Crystal  Case  Method  Remark  Result
amorphous mixed oxide of indium, gallium and zinc in the atomic proportions 10:1:1  60 In atoms, defect-free, quenched sample 3  r2SCAN with semicore states  such values missed their lab check, which had only other elements; a learned potential made the glass  overall mean magnitude of the ¹¹⁵In NMR quadrupolar coupling C_Q 214 MHz; mean absolute ¹¹⁵In C_Q of the 4 InO4 sites 238 MHz; mean absolute ¹¹⁵In C_Q of the 22 InO5 sites 232 MHz; mean absolute ¹¹⁵In C_Q of the 31 InO6 sites 198 MHz; mean absolute ¹¹⁵In C_Q of the 3 InO7 sites 205 MHz
amorphous In-Ga-Zn oxide (In:Ga:Zn = 1:1:2)  defect-free  r2SCAN  such values missed their lab check, which had only other elements; a learned potential made the glass  average magnitude of the ¹¹⁵In quadrupole coupling constant C_Q (mean of 6 melt-quenched structures) 208 MHz; ¹¹⁵In ⟨abs(C_Q)⟩ (min over 6 quenched cells) 199 MHz; largest site-averaged ¹¹⁵In C_Q magnitude among 6 quenched models 224 MHz; scatter (1σ) of the mean size of the quadrupole coupling C_Q of ¹¹⁵In (over 6 quenched samples) 11 MHz
amorphous mixed oxide of indium, gallium and zinc in the atomic proportions 1:3:6  7 In atoms, defect-free, quenched sample 3  r2SCAN  such values missed their lab check, which had only other elements; a learned potential made the glass  overall mean magnitude of the ¹¹⁵In NMR quadrupolar coupling C_Q 239 MHz; mean absolute ¹¹⁵In C_Q of the 5 InO5 sites 239 MHz
amorphous mixed oxide of indium, gallium and zinc in the atomic proportions 2:2:1  defect-free  r2SCAN  such values missed their lab check, which had only other elements; a learned potential made the glass  average magnitude of the ¹¹⁵In quadrupole coupling constant C_Q (mean of 8 melt-quenched structures) 208 MHz; ¹¹⁵In ⟨abs(C_Q)⟩ (min over 8 quenched cells) 191 MHz; largest site-averaged ¹¹⁵In C_Q magnitude among 8 quenched models 229 MHz; scatter (1σ) of the mean size of the quadrupole coupling C_Q of ¹¹⁵In (over 8 quenched samples) 13 MHz
amorphous In-Ga-Zn oxide (In:Ga:Zn = 1:3:2)  defect-free  r2SCAN  such values missed their lab check, which had only other elements; a learned potential made the glass  average magnitude of the ¹¹⁵In quadrupole coupling constant C_Q (mean of 6 melt-quenched structures) 208 MHz; ¹¹⁵In ⟨abs(C_Q)⟩ (min over 6 quenched cells) 176 MHz; largest site-averaged ¹¹⁵In C_Q magnitude among 6 quenched models 251 MHz; scatter (1σ) of the mean size of the quadrupole coupling C_Q of ¹¹⁵In (over 6 quenched samples) 25 MHz
a-InGaO (In:Ga = 3:1)  54 In atoms, defect-free, quenched sample 3  r2SCAN  such values missed their lab check, which had only other elements; a learned potential made the glass  overall mean magnitude of the ¹¹⁵In NMR quadrupolar coupling C_Q 215 MHz; mean absolute ¹¹⁵In C_Q of the 20 InO5 sites 224 MHz; mean absolute ¹¹⁵In C_Q of the 33 InO6 sites 212 MHz
a-InGaO (In:Ga = 1:5)  12 In atoms, defect-free, quenched sample 1  HSE06 on r2SCAN geometries  such values missed their lab check, which had only other elements; a learned potential made the glass  overall mean magnitude of the ¹¹⁵In NMR quadrupolar coupling C_Q 254 MHz; mean absolute ¹¹⁵In C_Q of the 6 InO5 sites 275 MHz; mean absolute ¹¹⁵In C_Q of the 6 InO6 sites 233 MHz
amorphous mixed oxide of indium, gallium and zinc in the atomic proportions 5:1:3  40 In atoms, defect-free, quenched sample 2  LAK on r2SCAN geometries  such values missed their lab check, which had only other elements; a learned potential made the glass  overall mean magnitude of the ¹¹⁵In NMR quadrupolar coupling C_Q 194 MHz; mean absolute ¹¹⁵In C_Q of the 16 InO5 sites 214 MHz; mean absolute ¹¹⁵In C_Q of the 23 InO6 sites 178 MHz
amorphous mixed oxide of indium, gallium and zinc in the atomic proportions 2:1:1  36 In atoms, defect-free, quenched sample 4  r2SCAN  such values missed their lab check, which had only other elements; a learned potential made the glass  overall mean magnitude of the ¹¹⁵In NMR quadrupolar coupling C_Q 209 MHz; mean absolute ¹¹⁵In C_Q of the 16 InO5 sites 242 MHz; mean absolute ¹¹⁵In C_Q of the 20 InO6 sites 182 MHz
amorphous mixed oxide of indium, gallium and zinc in the atomic proportions 3:1:2  36 In atoms, defect-free, quenched sample 7  HSE06 on r2SCAN geometries  such values missed their lab check, which had only other elements; a learned potential made the glass  overall mean magnitude of the ¹¹⁵In NMR quadrupolar coupling C_Q 228 MHz; mean absolute ¹¹⁵In C_Q of the 13 InO5 sites 233 MHz; mean absolute ¹¹⁵In C_Q of the 22 InO6 sites 223 MHz
a-InGaZnO<sub>4</sub> at a low density of 5.24 g/cm³  24 In atoms, defect-free, quenched sample 6  r2SCAN with semicore states  such values missed their lab check, which had only other elements; a learned potential made the glass  overall mean magnitude of the ¹¹⁵In NMR quadrupolar coupling C_Q 236 MHz; mean absolute ¹¹⁵In C_Q of the 16 InO5 sites 259 MHz; mean absolute ¹¹⁵In C_Q of the 8 InO6 sites 190 MHz
a-InZnO (In:Zn = 1:2)  24 In atoms, defect-free, quenched sample 1  HSE06 on r2SCAN geometries  such values missed their lab check, which had only other elements; a learned potential made the glass  overall mean magnitude of the ¹¹⁵In NMR quadrupolar coupling C_Q 216 MHz; mean absolute ¹¹⁵In C_Q of the 13 InO5 sites 222 MHz; mean absolute ¹¹⁵In C_Q of the 11 InO6 sites 209 MHz
amorphous mixed oxide of indium, gallium and zinc in the atomic proportions 4:1:1  48 In atoms, defect-free, quenched sample 4  HSE06 on r2SCAN geometries  such values missed their lab check, which had only other elements; a learned potential made the glass  overall mean magnitude of the ¹¹⁵In NMR quadrupolar coupling C_Q 205 MHz; mean absolute ¹¹⁵In C_Q of the 18 InO5 sites 225 MHz; mean absolute ¹¹⁵In C_Q of the 28 InO6 sites 196 MHz
amorphous mixed oxide of indium, gallium and zinc in the atomic proportions 2:1:2  defect-free  HSE06 on r2SCAN geometries  such values missed their lab check, which had only other elements; a learned potential made the glass  average magnitude of the ¹¹⁵In quadrupole coupling constant C_Q (mean of 4 melt-quenched structures) 210 MHz; ¹¹⁵In ⟨abs(C_Q)⟩ (min over 4 quenched cells) 201 MHz; largest site-averaged ¹¹⁵In C_Q magnitude among 4 quenched models 220 MHz; scatter (1σ) of the mean size of the quadrupole coupling C_Q of ¹¹⁵In (over 4 quenched samples) 9 MHz
amorphous In-Ga-Zn oxide (In:Ga:Zn = 3:1:1)  42 In atoms, defect-free, quenched sample 4  r2SCAN with semicore states  such values missed their lab check, which had only other elements; a learned potential made the glass  overall mean magnitude of the ¹¹⁵In NMR quadrupolar coupling C_Q 226 MHz; mean absolute ¹¹⁵In C_Q of the 20 InO5 sites 235 MHz; mean absolute ¹¹⁵In C_Q of the 22 InO6 sites 218 MHz
amorphous-phase In<sub>2</sub>O<sub>3</sub>  72 In atoms, defect-free, quenched sample 1  r2SCAN  such values missed their lab check, which had only other elements; a learned potential made the glass  overall mean magnitude of the ¹¹⁵In NMR quadrupolar coupling C_Q 198 MHz; mean absolute ¹¹⁵In C_Q of the 35 InO5 sites 214 MHz; mean absolute ¹¹⁵In C_Q of the 35 InO6 sites 185 MHz